Compound; Space group; Functional; Average volume per atom [Å³ per atom]
ordered In0.125Al0.875; P4/mmm; PBEsol; 17